Simulation summary

alpha-cristobalite SiO2 (101) surface carrying 4.9 × 10¹⁴ single silanols/cm², band of the symmetric C-H stretch of CH2 bonded to two C (mixed with the C-H stretch of CH2 bonded to two C; one mode per cell) at the reacting site after the step O-H* + Ir(MeCp)(chd) → O-Ir(chd)* + MeCpH (chd = 1,3-cyclohexadiene), 1.6 nm² surface cell / r2SCAN+rVV10 (remark: not checked against measurements; the product may have lower forms) / integrated IR absorption intensity per cell, polarised along the surface normal 2.3 km/mol
Si(001)-(2×1) surface terminated with hydrogen except at the reaction site, band of the symmetric Ge-H stretch of GeH3 bonded to Si (one mode per cell) at the reacting site after the step Ge2H6(g) → GeH3* + GeH3* (at the two atoms of one dimer (bare Si and bare Ge)), 2.4 nm² surface cell / DFT (PBEsol) (remark: not checked against measurements; the product may have lower forms) / integrated IR absorption intensity per cell, polarised along the surface normal 18 km/mol